First-principles data

NiTeO3 [Pbca] by r2SCAN+U => incompressibility 67 GPa
NaKSbOF5 [P4212, tetragonal] by DFT-r2SCAN => incompressibility 26 GPa
IrPtNi2O8 [Cmmm, orthorhombic] by DFT-r2SCAN => incompressibility 201 GPa
GaFeCdCaO5 [P212121, orthorhombic] by DFT-r2SCAN => incompressibility 144 GPa
MgSr2GeO5 [Ima2, orthorhombic] by DFT-r2SCAN => incompressibility 95 GPa
Al16Pd5Ru2Hf6 [I4/mmm, tetragonal] by DFT-r2SCAN => incompressibility 146 GPa
Nb4Ta3N8 [P-6m2, hexagonal] by DFT-r2SCAN => incompressibility 333 GPa
YIrCuIn [F-43m] by DFT-r2SCAN => incompressibility 124 GPa
HgAg4Ge2S7 [Cc, monoclinic] by DFT-r2SCAN => incompressibility 51 GPa
V2FePd3 [P4/mmm], no spin by DFT-r2SCAN => incompressibility 212 GPa
ZnAuLaBaSi2 [P3m1, trigonal] by DFT-r2SCAN => incompressibility 66 GPa
Ni2V3Si [Fd-3m, cubic] by DFT-PBEsol => incompressibility 207 GPa